At the DFT-r2SCAN level, a Ga atom (bonded to 4 O; 3.80 Å from the defect) at interstitial H (charge -1; as a hydroxyl; nearest metals Zn at 2.5 Å, In at 2.5 Å, In at 2.6 Å, Zn at 2.6 Å and In at 3.6 Å) in low-density a-InGaZnO4 model with ρ = 5.24 g·cm⁻³ (remark: such values missed their lab check; a learned potential made the glass; metals trap two of the electrons, and in HSE06 such forms are almost never as stable as charge +1; includes a lasting rearrangement of the glass) shows a C_Q(⁷¹Ga) of 14.7 MHz and a quadrupolar asymmetry of 0.81.

According to HSE06 on r2SCAN geometries, a Ga atom (bonded to 5 O; to 4 O without the defect; 2.55 Å from the defect) at interstitial H (charge +1; as a hydroxyl; nearest metals Ga at 2.4 Å, Ga at 2.5 Å, Ga at 2.6 Å, Ga at 2.6 Å and Ga at 2.7 Å) in amorphous Ga2O3 (a-Ga2O3) (remark: such values missed their lab check; a learned potential made the glass) has a C_Q(⁷¹Ga) of -21.9 MHz.